According to r2SCAN meta-GGA, cubic ordered Sr<sub>0.5</sub>Ca<sub>0.5</sub>SnO<sub>3</sub> in Fm-3m, cubic has a calculated density of 5.812 g cm⁻³, a nearest-neighbor distance averaged over all atoms of 2.187 Å, a cell length a of 8.077 Å and an average nearest-neighbor distance at the 6-coordinate Sn site of 2.019 Å.
At the rVV10 level, monoclinic ordered PbSnSe<sub>1.5</sub>Te<sub>1.5</sub> in Cm, monoclinic shows a calculated density of 6.714 g cm⁻³, a nearest-neighbor distance averaged over all atoms of 2.939 Å, a cell length a of 19.83 Å, a unit cell dimension b of 4.250 Å, a cell length c of 7.611 Å and a lattice parameter β (conventional cell) of 101.3 degrees.
At the DFT (PBEsol) level, monoclinic SbAlP<sub>2</sub> in Cm, monoclinic shows a calculated density of 3.763 g cm⁻³, a nearest-neighbor distance averaged over all atoms of 2.414 Å, a cell length a of 14.13 Å, a unit cell dimension b of 3.908 Å, a cell length c of 10.24 Å and a lattice parameter β (conventional cell) of 99.36 degrees.
According to r2SCAN+D3(BJ), trigonal ordered InSe<sub>0.75</sub>S<sub>0.25</sub> in P3m1, trigonal (remark: doubtful) has a calculated density of 5.249 g cm⁻³.
According to DFT (PBEsol), rhombohedral Zr<sub>4</sub>C<sub>3</sub>N in R-3m, rhombohedral has a calculated density of 6.867 g cm⁻³, a nearest-neighbor distance averaged over all atoms of 2.301 Å, a cell length a of 3.288 Å, a cell length c of 32.14 Å and an average nearest-neighbor distance at the 6-coordinate Zr site of 2.324 Å.
At the DFT (PBEsol) level, cubic Al<sub>2</sub>FeLaO<sub>6</sub> in Fm-3m, cubic (remark: not the ground state) shows a calculated density of 5.640 g cm⁻³, a nearest-neighbor distance averaged over all atoms of 2.004 Å, a cell length a of 7.404 Å and an average nearest-neighbor distance at the 12-coordinate Fe site of 2.618 Å.
At the DFT-LDA level, rhombohedral SnPbAs<sub>2</sub> in R3m, rhombohedral shows a calculated density of 8.139 g cm⁻³, a nearest-neighbor distance averaged over all atoms of 2.861 Å, a cell length a of 3.525 Å, a cell length c of 27.06 Å and an average nearest-neighbor distance at the 6-coordinate As site of 2.861 Å.
Experimentally, KMgF3 (Pm-3m) has a density of 3.2 g/cm³ and a = 3.99 Å (cubic perovskite). At the DFT (PBEsol) level, parascandolaite (potassium magnesium trifluoride) shows a calculated density of 3.153 g cm⁻³, a nearest-neighbor distance averaged over all atoms of 2.159 Å, a cell length a of 3.988 Å and an average nearest-neighbor distance at the 6-coordinate Mg site of 1.994 Å.
At the DFT (PBE) level, cubic FeCoLa<sub>2</sub>O<sub>6</sub> in Fm-3m, cubic shows a calculated density of 7.005 g cm⁻³, a nearest-neighbor distance averaged over all atoms of 2.076 Å, a cell length a of 7.738 Å and an average nearest-neighbor distance at the 6-coordinate Co site of 1.904 Å.
According to DFT (PBE), infinite-layer SrFeO2 in P4/mmm (spins alternating (110) planes) has a calculated density of 5.213 g cm⁻³ and a nearest-neighbor distance averaged over all atoms of 2.159 Å.
At the DFT (PBEsol) level, tetragonal ordered BaHf<sub>0.5</sub>Zr<sub>0.5</sub>O<sub>3</sub> in P4/mmm, tetragonal shows a calculated density of 7.315 g cm⁻³, a nearest-neighbor distance averaged over all atoms of 2.256 Å, a cell length a of 4.173 Å, a cell length c of 8.347 Å and an average nearest-neighbor distance at the 12-coordinate Ba site of 2.951 Å.
According to DFT (PBEsol), orthorhombic HgCaAsI in Pmm2, orthorhombic has a calculated density of 4.768 g cm⁻³, a nearest-neighbor distance averaged over all atoms of 2.738 Å, a cell length a of 4.679 Å, a unit cell dimension b of 5.117 Å, a cell length c of 6.437 Å and an average nearest-neighbor distance at the 2-coordinate Hg site of 2.528 Å.
At the DFT (PBE) level, trigonal Al<sub>3</sub>Ga<sub>2</sub>YN<sub>6</sub> in P3m1, trigonal shows a calculated density of 4.470 g cm⁻³, a nearest-neighbor distance averaged over all atoms of 1.948 Å, a cell length a of 3.250 Å, a cell length c of 15.98 Å and an average nearest-neighbor distance at the 4-coordinate Y site of 2.181 Å.
When LaFeO3 (orthorhombic, Pnma) is measured, the density is 6.63 g/cm³. According to DFT (PBE), LaFeO3 in P3m1 has a calculated density of 5.621 g cm⁻³, a nearest-neighbor distance averaged over all atoms of 2.094 Å, a cell length a of 3.694 Å and an average nearest-neighbor distance at the 4-coordinate Fe site of 2.062 Å.
Experimentally, WO2 (δ, P21/c) has a density of 10.82 g/cm³ (theoretical (X-ray) density). According to r2SCAN meta-GGA, rutile tungsten dioxide has a calculated density of 10.76 g cm⁻³, a nearest-neighbor distance averaged over all atoms of 1.968 Å, a cell length a of 4.979 Å, a cell length c of 2.687 Å and an average nearest-neighbor distance at the 6-coordinate W site of 2.025 Å.
Measurements on unstrained FeCr2O4 (chromite, Fd-3m) find a density of 5.086 g/cm³ (at STP). According to DFT (PBEsol), FeCr2O4 in Fd-3m (+1% biaxial strain in the (001) plane) has a calculated density of 5.214 g cm⁻³, a nearest-neighbor distance averaged over all atoms of 1.961 Å, a shortest bond length from Fe to its first coordination sphere of 1.954 Å, a longest Fe–X distance (X = first-shell neighbor) of 1.954 Å and a lattice strain perpendicular to the (001) planes of -1.161 %.
At the DFT (PBEsol) level, trigonal InBSb<sub>2</sub> in P3m1, trigonal shows a calculated density of 6.119 g cm⁻³, a nearest-neighbor distance averaged over all atoms of 2.419 Å, a cell length a of 4.030 Å, a cell length c of 7.121 Å and an average nearest-neighbor distance at the 4-coordinate B site of 2.382 Å.
In experiments on unstrained RuSc (B2, Pm-3m), the density is 7.4 g/cm³. According to DFT (PBEsol), CsCl-type RuSc (+3% axial strain in the [110] direction) has a calculated density of 7.542 g cm⁻³, a nearest-neighbor distance averaged over all atoms of 2.715 Å, a shortest bond length from Ru to its first coordination sphere of 2.715 Å, a longest Ru–X distance (X = first-shell neighbor) of 2.794 Å and a mean transverse normal strain of -0.958 %.
At the r2SCAN meta-GGA level, CaSr4 in R-3m shows a calculated density of 2.402 g cm⁻³, a nearest-neighbor distance averaged over all atoms of 4.173 Å, a cell length a of 4.250 Å, a cell length c of 51.78 Å and an average nearest-neighbor distance at the 12-coordinate Ca site of 4.186 Å.
According to DFT-LDA, orthorhombic Pt<sub>3</sub>Rh<sub>6</sub>TaTi<sub>2</sub> in Pmm2, orthorhombic has a calculated density of 14.71 g cm⁻³, a nearest-neighbor distance averaged over all atoms of 2.670 Å, a cell length a of 3.796 Å, a unit cell dimension b of 3.820 Å, a cell length c of 11.52 Å and an average nearest-neighbor distance at the 12-coordinate Rh site of 2.692 Å.
Measurements on NdSe (Fm-3m) find a = 5.907 Å (NaCl type). According to DFT (PBE), B1 neodymium monoselenide has a calculated density of 6.740 g cm⁻³, a nearest-neighbor distance averaged over all atoms of 3.018 Å, a cell length a of 6.037 Å and an average nearest-neighbor distance at the 6-coordinate Se site of 3.018 Å.
According to PBE+D3(BJ), trigonal ordered GaSe<sub>0.75</sub>S<sub>0.25</sub> in P3m1, trigonal has a calculated density of 4.812 g cm⁻³, a nearest-neighbor distance averaged over all atoms of 2.436 Å, a cell length a of 3.730 Å, a cell length c of 15.69 Å and an average nearest-neighbor distance at the 4-coordinate Ga site of 2.443 Å.
At the DFT (PBEsol) level, PbSrHf2O6 in P4/mmm shows a calculated density of 9.002 g cm⁻³, a nearest-neighbor distance averaged over all atoms of 2.216 Å, a cell length a of 4.100 Å, a cell length c of 8.205 Å and an average nearest-neighbor distance at the 6-coordinate Hf site of 2.051 Å.
According to rev-vdW-DF2, SnGe3O4 in Pm has a calculated density of 4.966 g cm⁻³, a nearest-neighbor distance averaged over all atoms of 1.959 Å, a cell length a of 4.640 Å, a unit cell dimension b of 3.145 Å, a cell length c of 9.181 Å and a lattice parameter β (conventional cell) of 90.70 degrees.
Measurements on ZrSe2 (hexagonal, P-3m1) find a density of 5.48 g/cm³. At the DFT (PBE) level, tetragonal ZrSe<sub>2</sub> (zirconium diselenide) in P4<sub>2</sub>/nmc, tetragonal shows a calculated density of 5.692 g cm⁻³, a nearest-neighbor distance averaged over all atoms of 2.698 Å, a cell length a of 4.649 Å, a cell length c of 6.725 Å and an average nearest-neighbor distance at the 2-coordinate Se site of 2.698 Å.
At the r2SCAN meta-GGA level, Pb3Ge5 in Pm shows a calculated density of 7.197 g cm⁻³, a nearest-neighbor distance averaged over all atoms of 2.606 Å, a cell length a of 7.084 Å, a unit cell dimension b of 4.057 Å, a cell length c of 8.032 Å and a lattice parameter β (conventional cell) of 100.2 degrees.
At the DFT (PBE) level, Mg4SSeTe2 in I4/mmm shows a calculated density of 4.148 g cm⁻³, a nearest-neighbor distance averaged over all atoms of 2.682 Å, a cell length a of 5.699 Å and a cell length c of 22.85 Å.
At the DFT (PBEsol) level, monoclinic Bi<sub>3</sub>Pt<sub>2</sub>As in P2<sub>1</sub>, monoclinic shows a calculated density of 12.92 g cm⁻³, a nearest-neighbor distance averaged over all atoms of 2.652 Å, a cell length a of 6.550 Å, a unit cell dimension b of 6.544 Å, a cell length c of 6.559 Å and a lattice parameter β (conventional cell) of 92.85 degrees.
According to DFT (PBEsol), ZrTiSi2 in Pmmn has a calculated density of 5.009 g cm⁻³, a nearest-neighbor distance averaged over all atoms of 2.604 Å, a cell length a of 3.670 Å, a unit cell dimension b of 7.449 Å, a cell length c of 4.737 Å and an average nearest-neighbor distance at the 8-coordinate Si site of 2.663 Å.
According to PBE+D3(BJ), trigonal Zr<sub>3</sub>Se<sub>2</sub>Te<sub>4</sub> in P3m1, trigonal has a calculated density of 6.422 g cm⁻³, a nearest-neighbor distance averaged over all atoms of 2.797 Å, a cell length a of 3.824 Å, a cell length c of 19.23 Å and an average nearest-neighbor distance at the 6-coordinate Zr site of 2.822 Å.
According to DFT-LDA, orthorhombic SnZnHg<sub>3</sub>Pt<sub>3</sub> in Pmm2, orthorhombic has a calculated density of 16.13 g cm⁻³, a nearest-neighbor distance averaged over all atoms of 2.726 Å, a cell length a of 4.228 Å, a unit cell dimension b of 6.189 Å, a cell length c of 5.394 Å and an average nearest-neighbor distance at the 12-coordinate Hg site of 2.947 Å.
Experiment gives unstrained LaAlO3 (rhombohedral perovskite, R-3c) a density of 6.51 g/cm³. At the DFT (PBEsol) level, cubic perovskite lanthanum aluminum oxide (+1.5% axial strain in the [110] direction) shows a calculated density of 6.566 g cm⁻³, a nearest-neighbor distance averaged over all atoms of 2.042 Å, a shortest bond length from La to its first coordination sphere of 2.662 Å, a longest La–X distance (X = first-shell neighbor) of 2.707 Å and a mean transverse normal strain of -0.315 %.